Computed values

Calculations on O vacancy with 2 added H atoms near the amorphous Al₂O₃/amorphous SiO₂ interface (2.6 Å from interface 1 on the amorphous Al₂O₃ side) with r²SCAN (remark: one site in one model; the passivant doesn't stay bonded at the defect; this method missed its lab check) yield a H-H bond length (charge state +2) of 0.751 Å, a harmonic H-H stretch wavenumber (charge state +2) of 4261 cm-1, an anharmonic H-H stretch wavenumber (charge state +2) of 4015 cm-1, a harmonic D-D stretch wavenumber (charge state +2) of 3014 cm-1 and an anharmonic D-D stretch wavenumber (charge state +2) of 2890 cm-1.